First-principles data

Crystal; Symmetry; Case; Method; Electronic density of states near the Fermi level (within about 0.2 eV) [states/eV per atom]
Ni3Ge2 (nickel germanide); R-3m; (0001)-oriented surface, 18.3 Å slab; DFT (r2SCAN); 0.574